First-principles data

r2SCAN+U predicts that Fe8O9 (P1, triclinic) has a D_calc of 5.44 g/cm³ and a formation energy ΔEcp relative to the most competing phases of 60 meV per atom.

r2SCAN gives Ti2NiB2 (Cmmm, orthorhombic) (remark: the magnetic order is undecided) a magnetization M of 0.00 Bohr magnetons per atom.

r2SCAN gives TiAu4 (I4/m, tetragonal) a D_calc of 16.34 g/cm³, a formation energy ΔEcp relative to the most competing phases of -12 meV per atom and a DOS(EF) of 0.38 per eV per atom.

r2SCAN predicts that KFe2Al3Si2O10(OH)2 (P1, triclinic) has a D_calc of 3.21 g/cm³, a formation energy ΔEcp relative to the most competing phases of 20 meV per atom and an E_coh per atom of 5.67 eV per atom. Measurements on KFe2Al3Si2O10(OH)2 (siderophyllite, C2/m) find a density of 3.1 g/cm³.